At the DD-PBE0 on r2SCAN+rVV10 geometries level, a rutile TiO₂ supercell (8 formula units) containing 1 oxygen vacancy and 2 Al substituting for Ti (lowest-energy configuration found, (101) film under +2% biaxial strain, space group P1) (remark: not checked against measurements) shows a theoretical band gap of 3.79 eV.
At the r2SCAN on r2SCAN+rVV10 geometries level, a C atom (bonded to 3 H and Si; one of 3 alike) of intact adsorbed SiMe3Cl on pristine cobalt (0001) substrate (at a coverage of 1.19/nm²) (remark: at best metastable, as a reacted form is lower) shows a Bader charge of C (ground state) of -0.79 e and a range of the initial-state C 1s shifts over the like atoms (highest less lowest) of 0.15 eV.
According to optB88-vdW//rev-vdW-DF2, the reaction Al(N(CH3)2)2Cl* → Al(N(CH3)2)2* + Cl* on Al-terminated RuAl(100) (remark: this method puts whole depositions too far uphill) has a reaction energy (each species adsorbed separately) of 0.57 eV.
At the r2SCAN on HSE06 geometries level, a N_O-Li_Zn pair in monoclinic ZnGaInO₄ (P2/m, monoclinic) (Ga and Zn ordered in rows, charge -1, spin 1/2, on the O site with 2 Ga and 2 Zn at a mean 2.03 Å, about Cs symmetry, nucleus: O with 2 Ga at 1.85 to 2.09 Å, 1 Zn at 1.95 Å and 1 Li at 1.99 Å, 2.78 Å from the atom with the most spin, mean of 2 alike) shows a quadrupole coupling eQVzz/h of ¹⁷O of -3.06 MHz and a net spin on the atom (in its Voronoi cell) of 0.028 electrons.